Simulation summary

Task: estimate the PET-OMAD-S (machine-learned potential) result for IrAl7 [Pmmm].
Answer: lowest optical phonon frequency at Γ (imaginary shown as negative) 82.97 cm-1

Task: estimate the GGA-PBEsol result for trigonal In<sub>2</sub>SnSTe<sub>2</sub> [P3m1].
Answer: DOS within ~0.2 eV of E<sub>F</sub> 0.472 states/eV per atom